Simulation summary

crystal  space group  case  theory  remark  result
rhombohedral intermetallic RhCo4  No. 166  +1.5% strain applied along the [0001] axis  DFT-PBE  -  total magnetic moment per atom 1.4 μ_B/atom
trigonal ordered WS0.75Se1.25  No. 156  ε_biax = +2% in the (0001) plane, all other strains zero  DFT (LDA)  -  mh* (harmonic average over directions) 0.726 m_0
lead tin iodide PbSnI6  -  sheet, +4.8% in-plane biaxial strain  DFT-PBEsol  -  calculated minimum vertical band gap 1.184 eV
Cr7MoN8  Cm  -  LAK  doubtful  DOS within ~0.4 eV of EF 0.549 states/eV per atom
zincblende aluminum monophosphide  -  -  PET-OMAD-S (machine-learned potential)  -  mean atomic volume 20 Å³ per atom
rhombohedral lead zirconium oxide Pb4ZrO6  No. 167  -  DFT-r2SCAN  -  mh* (harmonic average over directions) 0.850 m_0
RuWCN  P-6m2  -  PET-OMat-S (machine-learned potential)  -  mean atomic volume 10 Å³ per atom
orthorhombic Ga3AlN2As2  No. 35  ε_biax = +2% in the (001) plane, all other strains zero  MACE-MPA-0 (machine-learned potential)  doubtful: it relaxed to a cell whose proportions differ from the given one's by over 8%  total energy per atom referenced to zero strain 5.978 meV/atom; average in-plane stress (tensile positive) 2.809 GPa
monoclinic palladium nickel silicide PdNi3Si4  No. 6  -  GFN1-xTB (tight binding)  doubtful: it relaxed to a cell whose proportions differ from the given one's by over 8%  mean atomic volume 14 Å³ per atom
vanadium tungsten selenide VWSe4  -  sheet, +1% in-plane biaxial strain  DFT (LDA)  doubtful: the smearing may have much effect on the result  maximum local spin moment 0.000 μB
trigonal In6NP3Sb2  No. 156  -2.4% strain applied along the [1-100] axis  DFT-PBE  -  total energy per atom referenced to zero strain 2.781 meV/atom; applied uniaxial stress (σ > 0 for tension) -1.369 GPa
Ge5S2Se3  Immm  at 0.5 GPa  DFT-PBEsol  -  mean atomic volume 20 Å³ per atom